Simulation summary

compound & system & method & remark & momentum-transfer cross section at 100 eV [Å²] & momentum-transfer cross section at 300 eV [Å²] & momentum-transfer cross section at 1000 eV [Å²] & momentum-transfer cross section at 3000 eV [Å²] \\
\hline
two-atom system of uncharged Rb and Tc in free space & lowest state found, classical two-body scattering using the repulsive portion of V(R), COM collision energy & scalar-relativistic ωB97M-V & not checked against measurements & 4.78 & 3.05 & 1.66 & 0.862 \\